DFT results

rev-vdW-DF2 predicts that SiH3SiH2 adsorbed on Si-terminated CoSi2(111) precovered with 5.4 SiCl per nm² (1.12 nm² cell) has a net Bader charge of the adsorbate of 0.05 e, an adsorption-induced work function change of -0.01 eV and a highest harmonic wavenumber of the adsorbate of 2154 1/cm.
r²SCAN+rVV10 gives Zr(NEtMe)4 adsorbed on bare W(110) (non-dissociative adsorption, θ = 0.67 nm⁻²) a net Bader charge of the adsorbate of -0.39 e and a work function change upon adsorption of -1.72 eV.
rev-vdW-DF2 gives Mo(HBr)N on β-Mo$_2$N(001) with both Mo and N atoms in the terminating layer a net Bader charge of the adsorbate of -0.50 e, a ΔΦ (after minus before adsorption) at one adsorbate per 1.08 nm² of -0.50 eV and a highest harmonic wavenumber of the adsorbate of 2045 1/cm.
rev-vdW-DF2 predicts that Ir(cyclo[C(CH$_2$)CHCHCHCH]) adsorbed on Ir(211) has a net Bader charge of the adsorbate of -0.15 e, a ΔΦ (after minus before adsorption) at one adsorbate per 1.09 nm² of -0.98 eV and a highest harmonic wavenumber of the adsorbate of 3107 1/cm.
r²SCAN+rVV10 gives CH$_4$(ads) on clean Co(0001) (non-dissociative adsorption, θ = 1.19 nm⁻²) a net Bader charge of the adsorbate of -0.02 e, a work function change upon adsorption of -0.15 eV and an unsigned net spin moment of the adsorbate by Hirshfeld population analysis of 0.01 μ_B.
rev-vdW-DF2 gives CF$_3$C(O)CO adsorbed on the Rh(211) surface a net Bader charge of the adsorbate of -0.82 e, a ΔΦ (after minus before adsorption) at one adsorbate per 1.07 nm² of 0.56 eV and a highest harmonic wavenumber of the adsorbate of 1395 1/cm.
r²SCAN+rVV10 predicts that the SOCl$_2$/NiAl(110) adsorption system with a bare substrate (non-dissociative adsorption, θ = 1.08 nm⁻²) (remark: at best metastable, as a reacted form is lower in r2SCAN+rVV10) has a net Bader charge of the adsorbate of -0.15 e and a work function change upon adsorption of 0.30 eV.
rev-vdW-DF2 gives Ru(PhEt) adsorbed on Ru(0001) (PhEt: ethylbenzene) a net Bader charge of the adsorbate of 0.20 e, a ΔΦ (after minus before adsorption) at one adsorbate per 1.02 nm² of -1.32 eV and a highest harmonic wavenumber of the adsorbate of 3114 1/cm.
rev-vdW-DF2 gives CHCHCHCC adsorbed on Al-terminated RuAl(100) precovered with 5.6 Cl per nm² (1.07 nm² cell) (remark: the surface itself rearranges; the search may have missed a lower arrangement of the layer) a net Bader charge of the adsorbate of -2.99 e, an adsorption-induced work function change of -0.31 eV and a highest harmonic wavenumber of the adsorbate of 3031 1/cm.
r²SCAN+rVV10 gives iPrOH adsorbed on bare amorphous InGaZnO4 (coverage 0.86 per nm², intact) (remark: one small patch, and a learned potential made the glass) a net Bader charge of the adsorbate of 0.05 e and an adsorbate-induced shift of the vacuum level of -0.84 eV.
r²SCAN+rVV10 gives clean Si$_{0.5}$Ge$_{0.5}$(100)-p(2×2) with buckled dimers and adsorbed WF$_6$ (non-dissociative adsorption, θ = 0.82 nm⁻²) (remark: the gap nearly closes, so it's sensitive to the cell and method; one random arrangement of the alloy; at best metastable, as a reacted form is lower in r2SCAN+rVV10) a net Bader charge of the adsorbate of -0.93 e, an adsorbate-induced shift of the vacuum level of 0.13 eV and an unsigned net spin moment of the adsorbate by Hirshfeld population analysis of 1.00 μ_B.
rev-vdW-DF2 gives AlH(CH$_3$CH(CH$_3$)O)* on Al-terminated Al$_3$Ti(110) a net Bader charge of the adsorbate of -0.53 e, a ΔΦ (after minus before adsorption) at one adsorbate per 1.4 nm² of -0.32 eV and a highest harmonic wavenumber of the adsorbate of 3019 1/cm.
rev-vdW-DF2 predicts that SiH$_2$N(C(CH$_3$)(NCH(CH$_3$)$_2$))(CH(CH$_3$)$_2$) adsorbed on the (100) surface of CoSi terminated by both Co and Si has a net Bader charge of the adsorbate of -0.17 e, a ΔΦ (after minus before adsorption) at one adsorbate per 1.56 nm² of -0.98 eV and a highest harmonic wavenumber of the adsorbate of 3125 1/cm.
r²SCAN+rVV10 predicts that Ta(NtBu)(NEt2)3 adsorbed on Mo(110), with half a layer of O in threefold hollows (2×1) (coverage 0.55 per nm², intact) has a net Bader charge of the adsorbate of 0.31 e and a work function change upon adsorption of -1.31 eV.
r²SCAN+rVV10 gives the TiBr$_4$/TiN(100) adsorption system with a bare substrate (non-dissociative adsorption, θ = 0.86 nm⁻²) a net Bader charge of the adsorbate of -0.89 e and a work function change upon adsorption of 1.31 eV.
r²SCAN+rVV10 gives BCl$_3$ on hydroxyl-covered wurtzite ZnO(0001), bridging OH density 5.6 nm⁻² (non-dissociative adsorption, θ = 0.92 nm⁻²) (remark: the slab has an unscreened polarization field; at best metastable, as a reacted form is lower in r2SCAN+rVV10; a bond of the surface opens) a net Bader charge of the adsorbate of 0.00 e and an adsorbate-induced shift of the vacuum level of 1.99 eV.
r²SCAN+rVV10 predicts that the N$_2$H$_4$ adsorption complex on OH-covered amorphous HfO$_2$, with 6.7 OH groups/nm² (non-dissociative adsorption, θ = 0.84 nm⁻²) (remark: one small patch, and a learned potential made the glass) has a net Bader charge of the adsorbate of 0.07 e and an adsorbate-induced shift of the vacuum level of -0.28 eV.
r²SCAN+rVV10 gives MoO2Cl2 adsorbed on hydroxylated anatase TiO2(001), with 4.7 terminal OH per nm² (coverage 0.78 per nm², intact) (remark: distant slab atoms move, so it may depend on the cell's size; the real surface's reconstruction is left out) a net Bader charge of the adsorbate of -0.19 e and an adsorbate-induced shift of the vacuum level of -0.03 eV.
r²SCAN+rVV10 gives butanal adsorbed on amorphous SiO2 with 4.1 Si-CH3 per nm² (coverage 0.69 per nm², intact) (remark: one small patch, and a learned potential made the glass; at best metastable, as a reacted form is lower in r2SCAN+rVV10) a net Bader charge of the adsorbate of 0.00 e and an adsorbate-induced shift of the vacuum level of 0.18 eV.
r²SCAN+rVV10 gives Si2H6 adsorbed on bare θ-TaN(0001), ending in Ta (coverage 1.12 per nm², intact) (remark: partly dissociated, with a bond stretched by over 18%; the surface is metastable, as it has a lower form; at best metastable, as a reacted form is lower in r2SCAN+rVV10; some Bader basins are ill defined) a net Bader charge of the adsorbate of -1.68 e.
rev-vdW-DF2 gives cyclo[C(CH3)(SiI)CHCHCHCH] adsorbed on Si-terminated PtSi(011) (axes b < a < c) a net Bader charge of the adsorbate of -0.57 e, a ΔΦ (after minus before adsorption) at one adsorbate per 1.58 nm² of -0.66 eV and a highest harmonic wavenumber of the adsorbate of 3109 1/cm.
r²SCAN+rVV10 predicts that MeOH adsorbed on hydroxylated β-Ga2O3(010), with 5.8 terminal OH and 5.8 bridging OH per nm² (coverage 0.73 per nm², intact) has a net Bader charge of the adsorbate of 0.04 e and an adsorbate-induced shift of the vacuum level of -0.28 eV.
rev-vdW-DF2 gives Al(dmap) adsorbed on Al-terminated θ-CuAl2(001) precovered with 10.9 O per nm² (1.46 nm² cell, dmap: 1-dimethylamino-2-propoxide) (remark: the surface itself rearranges; the layer rearranges into a lower form than its reference; the layer has a lower arrangement that the search missed; may include a further rebuilding of the surface) a net Bader charge of the adsorbate of 1.69 e, an adsorption-induced work function change of -1.66 eV and a highest harmonic wavenumber of the adsorbate of 3053 1/cm.
r²SCAN+rVV10 gives CH$_3$F(ads) on clean Cu(111) (non-dissociative adsorption, θ = 1.14 nm⁻²) a net Bader charge of the adsorbate of -0.04 e and a work function change upon adsorption of -0.62 eV.